DFT results

Calculations on the (-112) face of triclinic Y11Nb3O24 [#1] (terminated by O over 3 O, from the bulk band edges) with HSE06 yield an ionisation energy of 7.18 eV.

Calculations on a Mg-for-In substitution in orthorhombic Sr3In2P4 [#58] (growth conditions giving the lowest defect formation energy) with r2SCAN+rVV10 with HSE06 band edges (remark: further charges may be stable) yield an energy of defect formation with the Fermi level at the gap centre of 0.45 eV.

With r2SCAN+rVV10, we obtain for the random-alloy phase of Pb0.933Ag0.067Te [#225] an E_f of -0.44 eV per atom.

Calculations on LaHCl2 [P63/mmc] with HSE06 yield a computed monolayer bandgap Eg of 5.86 eV.

Calculations on the random-alloy phase of (Gd0.75Y0.25)2BiO2 [#139] with r2SCAN yield a mixing energy of 0.7 meV per atom, a solid-solution interaction parameter W of 0.009 eV per shared site, a mass density of 8.36 g cm⁻³ and an excess volume over the linear Vegard interpolation between end members of 0.2 %.

Calculations on a H interstitial defect in monoclinic KS2O3 [#9] with r2SCAN with HSE06 band edges yield a trap level Et − Ev (+/0) of 2.29 eV, a trap depth Ec − Et (+/0) of 2.82 eV, a trap level Et − Ev (0/−) of 2.60 eV and a trap depth Ec − Et (0/−) of 2.51 eV.

With HSE06, we obtain for a W-for-Ta substitution in corundum-type Mg4Ta2O9 (remark: further charges may be stable) a trap level Et − Ev (+/0) of 4.10 eV, a trap depth Ec − Et (+/0) of 1.94 eV, a trap level Et − Ev (0/−) of 5.14 eV, a trap depth Ec − Et (0/−) of 0.90 eV, a trap level Et − Ev (−/2−) of 5.46 eV and a trap depth Ec − Et (−/2−) of 0.59 eV.

With r2SCAN+rVV10 with HSE06 band edges, we obtain for Cu on Ga's site in Cu2Ga2Te3S [C2] a number of unpaired electrons in the -1 charge state of 1 and a number of unpaired electrons in the -2 charge state of 0.00.

With DD-RSH-CAM, we obtain for a F vacancy in monoclinic K5Y2Si4O13F [#11] (remark: further charges may be stable) a trap level Et − Ev (+/0) of 5.85 eV, a trap depth Ec − Et (+/0) of 2.79 eV, a trap level Et − Ev (0/−) of 7.42 eV and a trap depth Ec − Et (0/−) of 1.21 eV.

With HSE06, we obtain for the (001) face of tetragonal GdBi2O4Cl [#123] (terminated by half a layer of Cl over Bi, from the bulk band edges) an ionisation energy of 7.42 eV.

With HSE06, we obtain for a Si-for-Al substitution in rhombohedral InAlSb2 [#160] a trap level Et − Ev (+/0) of 1.12 eV and a trap depth Ec − Et (+/0) of 0.04 eV.

Calculations on a H vacancy in β-Y(BH4)3 with r2SCAN with HSE06 band edges yield a zero-phonon energy for hole capture at a centre of charge 0 of 3.84 eV, a relaxation energy for hole capture in charge state 0 of 1.99 eV, a mean phonon energy ħω for hole capture at q = 0 of 64 meV, a classical barrier height Eb for nonradiative h⁺ capture at q = 0 of 0.43 eV, a PL band maximum ħω_max for radiative capture of a VBM hole in charge state 0 of 1.85 eV and an emission bandwidth at room temperature for hole capture by a center of charge 0 of 0.91 eV.